Calculated properties

Crystal & Space group & System & observed & Functional & Remark & Result \\
\hline
WSSe & - & two-dimensional structure, double layer, interlayer rotation 180°, Se at the S top site & - & vdW-DF & - & calculated minimum direct energy gap 0.888 eV \\
RbCuS2 & Cmcm & - & - & r²SCAN & - & calculated bandgap energy 1.1 eV \\
antiperovskite Y3AlC & - & - & - & GGA-PBEsol & - & heat of formation -0.5 eV atom⁻¹ \\
Cd2AsI & - & two-dimensional structure, bilayer, 0° twist, I at the hollow site & - & PET-OMat-S+D3(BJ) (machine-learned potential) & - & adhesion energy between the two layers 0.267 J/m^2 \\
InPN2 & - & two-dimensional structure & - & DFT-LDA & - & D(E) averaged from about 0.2 eV below to about 0.2 eV above EF 0.234 states/eV per atom \\
gallium monoarsenide & - & - & bulk modulus 74.8 GPa (single crystal, 300 K, from single-crystal elastic constants) & GFN1-xTB (tight binding) & - & compression modulus 56 GPa \\
Zr4S4SeTe3 & Cm, no. 8 & - & - & r²SCAN & - & D(E) averaged from about 0.4 eV below to about 0.4 eV above EF 0.135 states/eV per atom \\
platinum nickel palladium germanide (Pt2NiPdGe4) & Pm, no. 6 & 1:1 superlattice & - & GGA-PBE & - & heat of formation -0.4 eV atom⁻¹ \\
Ta2Nb2AsP3 & Cm, no. 8 & 1:1 superlattice & - & GGA-PBE & - & D(E) averaged from about 0.4 eV below to about 0.4 eV above EF 0.237 states/eV per atom \\
AlInB2Sb4 & P-4m2, no. 115 & 2:2 superlattice & - & GGA-PBEsol & - & D(E) averaged from about 0.4 eV below to about 0.4 eV above EF 0.133 states/eV per atom \\
tantalum hafnium vanadium carbide (TaHfVC2) & R3m, no. 160 & - & - & MACE-MPA-0 (machine-learned potential) & - & mean atomic volume 13 Å3/atom \\
molybdenum(IV) selenide & - & two-dimensional structure & - & DFT-LDA & - & electron affinity χ 3.9 eV \\
L10 NiPd & P4/mmm & 1 + 1 superlattice & - & RPBE & - & heat of formation 0.0 eV atom⁻¹ \\
NbSeTe & - & two-dimensional structure & - & PBE+D3(BJ) & - & lattice parameter along the a axis 3.533 Å; nearest-neighbor distance averaged over all atoms 2.660 Å; vertical distance between the top and bottom atoms 3.516 Å \\
TiSnSe2S2 & P3m1, no. 156 & 2:2 superlattice & - & GLLB-SC & - & effective mass of electrons 0.76 m_0 \\
bismuth sulphide & - & two-dimensional structure, bilayer, parallel stacking, S above subsurface S & - & PBE+D3(BJ) & - & lattice parameter along the a axis 4.002 Å; nearest-neighbor distance averaged over all atoms 2.776 Å; vertical distance between the top and bottom atoms 15.81 Å; interlayer separation d (center to center) 9.183 Å \\
CaCdAsH & P4/mmm, no. 123 & 2:2 superlattice & - & GGA-PBEsol & - & heat of formation -0.3 eV atom⁻¹ \\
BiRuO3 & R3c & - & - & SevenNet-0 (machine-learned potential) & doubtful: it relaxed to a cell whose proportions differ from the given one's by over 8% & isotropic shear modulus μ (Hill approximation) 26.53 GPa; modulus of elasticity (Hill average) 73.93 GPa; elastic stiffness constant C11 179.2 GPa; elastic stiffness constant C12 134.5 GPa; elastic stiffness constant C13 94.48 GPa; elastic stiffness constant C33 110.4 GPa \\
ZrSnSe2S2 & P3m1, no. 156 & 4:4 superlattice & - & DFT-LDA & doubtful: the gap is so narrow that the bands may be crossed or inverted & calculated bandgap energy 0.1 eV \\
cesium lutetium sulfide (CsLuS2) & R-3m, no. 166 & - & - & r²SCAN & - & effective mass of electrons 0.44 m_0 \\
PbZrO3 & P4mm & - & - & GGA-PBEsol & - & directionally averaged hole effective mass (harmonic mean) 0.563 m_0 \\
lithium tellurite & Cc, no. 9 & - & - & DFT-LDA & - & average distance between Te and its 3 nearest neighbours 1.904 Å \\
platinum disulphide & - & two-dimensional structure, double layer, interlayer rotation 180°, S over a subsurface S site & - & HSE06@PBE & - & calculated bandgap energy 1.8 eV \\
TaNb3Bi2P2 & Pmm2 & - & - & rSCAN & - & D(E) averaged from about 0.4 eV below to about 0.4 eV above EF 0.407 states/eV per atom \\